Simulation summary

Ge$_2$Ni$_4$PtSiTi$_4$ in Pm, monoclinic / DFT (r2SCAN) (remark: doubtful: it includes the strain energy of another functional's geometry) / energy relative to the composition-weighted average of Ti$_2$Ni$_2$GeSi and Ti$_2$Ni$_2$GePt in their Pmn21 forms 2.950 meV per atom